1. clean NiSi(010) surface (indexed in Pnma with b as the shortest axis), F atom (in F5Mo; bonded to Mo; one of 2 alike) of reacted MoF6 (split into F4Mo (on Ni and Si) and 2 × F (on Si)), adsorbate coverage of 0.89 per nm²: PBEsol ΔSCF on r²SCAN+rVV10 geometries (remark: not checked against measurements; the thin slab distorts; the surface is metastable, as it has a lower form; other products may be lower) core-level F 1s binding-energy shift (relative to F bonded to Mo in gaseous MoF6, after adding the adsorbate-free surface's work function) -4.67 eV
2. clean Ru(0001), F atom (bonded to C; F-C 1.38 Å; one of 2 alike) of intact adsorbed hexafluorobutadiene, adsorbate coverage of 0.99 per nm²: PBEsol ΔSCF on r²SCAN+rVV10 geometries (remark: not checked against measurements) core-level F 1s binding-energy shift (relative to F bonded to C in gaseous C4F6, 1.35 Å from its heavy neighbour, after adding the adsorbate-free surface's work function) -3.45 eV
3. clean Mo(110), F atom (bonded to C; one of 3 alike) of intact adsorbed hexafluorobutadiene, adsorbate coverage of 0.89 per nm²: RPBE ΔSCF on r²SCAN+rVV10 geometries (remark: not checked against measurements; at best metastable, as a reacted form is lower) core-level F 1s binding-energy shift (relative to F bonded to C in gaseous C4F6, 1.31 Å from its heavy neighbour, after adding the adsorbate-free surface's work function) -4.13 eV
4. clean (001) face of TiSi2 in the C54 structure, F atom (bonded to B) of intact adsorbed BF3, adsorbate coverage of 0.64 per nm²: RPBE ΔSCF on r²SCAN+rVV10 geometries (remark: not checked against measurements; the thin slab distorts; the surface is metastable, as it has a lower form) core-level F 1s binding-energy shift (relative to F bonded to B in gaseous BF3, after adding the adsorbate-free surface's work function) -4.84 eV
5. bare (0001) surface of α-Al2O3, F atom (bonded to Mo, and to Al of the surface; one of 2 alike) of intact adsorbed MoF6, adsorbate coverage of 0.73 per nm²: r²SCAN ΔSCF on r²SCAN+rVV10 geometries (remark: not checked against measurements; partly dissociated, with a bond stretched by over 18%; at best metastable, as a reacted form is lower; a bond of the surface opens) core-level F 1s binding-energy shift (relative to F bonded to Mo in gaseous MoF6) -2.14 eV, initial-state part of the F 1s shift (relative to F bonded to Mo in gaseous MoF6) -1.82 eV, final-state (screening) part of the F 1s shift (relative to F bonded to Mo in gaseous MoF6) -0.32 eV
6. am-SiO2 with a surface OH concentration of 4.1 per nm², F atom (bonded to Si) of intact adsorbed SiF2, adsorbate coverage of 0.69 per nm²: r²SCAN ΔSCF on r²SCAN+rVV10 geometries (remark: not checked against measurements; one small patch, and a learned potential made the glass; the surface is metastable, as it has a lower form; at best metastable, as a reacted form is lower) core-level F 1s binding-energy shift (relative to F bonded to Si in gaseous SiF2) -1.97 eV, initial-state part of the F 1s shift (relative to F bonded to Si in gaseous SiF2) -1.05 eV, final-state (screening) part of the F 1s shift (relative to F bonded to Si in gaseous SiF2) -0.92 eV
7. (2×1)-reconstructed Si(100) surface with one Si–OH and one Si–H per dimer, all Si–OH on the same side of the row, F atom (in C4F5; bonded to C; F-C 1.36 Å) of reacted hexafluorobutadiene (split into C4F5 (on Si) and F (on Si)), adsorbate coverage of 0.85 per nm²: HSE06 ΔSCF on r²SCAN+rVV10 geometries (remark: not checked against measurements; other products may be lower) core-level F 1s binding-energy shift (relative to F bonded to C in gaseous C4F6, 1.35 Å from its heavy neighbour) -2.00 eV
8. clean (10-10)-oriented AlN surface, F atom (in F4W; bonded to W; F-W 1.83 Å) of reacted WF6 (split into F4W (on Al and N) and 2 × F (on Al)), adsorbate coverage of 1.08 per nm²: HSE06 ΔSCF on r²SCAN+rVV10 geometries (remark: not checked against measurements; other products may be lower) core-level F 1s binding-energy shift (relative to F bonded to W in gaseous WF6) -4.14 eV
9. clean β-Si3N4(0001) surface, F atom (bonded to Si of the surface) of reacted HF (split into F (on Si) and H (on N)), adsorbate coverage of 0.67 per nm²: HSE06 ΔSCF on r²SCAN+rVV10 geometries (remark: not checked against measurements; the surface is metastable, as it has a lower form; other products may be lower) core-level F 1s binding-energy shift (relative to F bonded to H in gaseous HF) -2.78 eV
10. hydroxylated monoclinic HfO2(-111) surface (2.3 terminal OH/nm², 2.3 bridging OH/nm²), F atom (bonded to 2 Hf of the surface) of reacted ClF3 (split into ClF2 (on Hf) and F (on Hf)), adsorbate coverage of 0.76 per nm²: r²SCAN ΔSCF on r²SCAN+rVV10 geometries (remark: not checked against measurements; other products may be lower) core-level F 1s binding-energy shift (relative to F bonded to Cl in gaseous ClF3, the mean over its unlike such atoms) -3.29 eV, initial-state part of the F 1s shift (relative to F bonded to Cl in gaseous ClF3, the mean over its unlike such atoms) -2.04 eV, final-state (screening) part of the F 1s shift (relative to F bonded to Cl in gaseous ClF3, the mean over its unlike such atoms) -1.25 eV
11. bare a-InGaZnO4, F atom (bonded to W, and to Zn of the surface) of intact adsorbed WF6, adsorbate coverage of 0.86 per nm²: PBEsol ΔSCF on r²SCAN+rVV10 geometries (remark: not checked against measurements; one small patch, and a learned potential made the glass; partly dissociated, with a bond stretched by over 18%; a bond of the surface opens) core-level F 1s binding-energy shift (relative to F bonded to W in gaseous WF6) -2.17 eV
12. clean (110)-oriented NiAl surface, F atom (bonded to 2 Al of the surface) of reacted hexafluorobutadiene (split into 2 × F (on Al) and C4F4 (on Al and Ni)), adsorbate coverage of 1.08 per nm²: r²SCAN ΔSCF on r²SCAN+rVV10 geometries (remark: not checked against measurements; other products may be lower) core-level F 1s binding-energy shift (relative to F bonded to C in gaseous C4F6, 1.35 Å from its heavy neighbour, after adding the adsorbate-free surface's work function) -3.94 eV, initial-state part of the F 1s shift (relative to F bonded to C in gaseous C4F6, 1.35 Å from its heavy neighbour, after adding the adsorbate-free surface's work function) -0.58 eV, final-state (screening) part of the F 1s shift (relative to F bonded to C in gaseous C4F6, 1.35 Å from its heavy neighbour, after adding the adsorbate-free surface's work function) -3.36 eV
13. clean (110)-oriented RuAl surface, F atom (bonded to Al and Ru of the surface; one of 2 alike) of reacted CF3 (split into CF (on Ru) and 2 × F (on Al and Ru)), adsorbate coverage of 1.00 per nm²: RPBE ΔSCF on r²SCAN+rVV10 geometries (remark: not checked against measurements; other products may be lower) core-level F 1s binding-energy shift (relative to F bonded to H in gaseous HF, after adding the adsorbate-free surface's work function) -5.51 eV
14. clean Rh(111), F atom (bonded to Mo; F-Mo 1.85 Å) of intact adsorbed MoF6, adsorbate coverage of 1.01 per nm²: PBEsol ΔSCF on r²SCAN+rVV10 geometries (remark: not checked against measurements) core-level F 1s binding-energy shift (relative to F bonded to Mo in gaseous MoF6, after adding the adsorbate-free surface's work function) -4.32 eV
15. cubic Y2O3 [Ia-3], F on O's site, charge -1, atom: F with 4 Y at 2.30 to 2.40 Å and 5 O at 2.56 to 2.63 Å, part of the defect: r²SCAN ΔSCF (remark: such values missed their lab check, which had only other elements) core-level F 1s binding-energy shift (relative to F on O's site at charge +1) -1.91 eV, initial-state part of the F 1s shift (relative to F on O's site at charge +1) -1.72 eV, final-state (screening) part of the F 1s shift (relative to F on O's site at charge +1) -0.19 eV
16. TiN(111) with a complete O monolayer at the would-be N positions and 1/3 ML of H bound to O, F atom (bonded to Ti of the surface; accepting an H bond from O) of reacted ClF3 (split into Cl (on Ti), 2 × F (on Ti) and HF (with H from the slab, with no bond to the surface)), adsorbate coverage of 1.08 per nm²: r²SCAN ΔSCF on r²SCAN+rVV10 geometries (remark: not checked against measurements; an idealized termination; other products may be lower) core-level F 1s binding-energy shift (relative to F bonded to Cl in gaseous ClF3, the mean over its unlike such atoms, after adding the adsorbate-free surface's work function) -5.15 eV, initial-state part of the F 1s shift (relative to F bonded to Cl in gaseous ClF3, the mean over its unlike such atoms, after adding the adsorbate-free surface's work function) -2.81 eV, final-state (screening) part of the F 1s shift (relative to F bonded to Cl in gaseous ClF3, the mean over its unlike such atoms, after adding the adsorbate-free surface's work function) -2.34 eV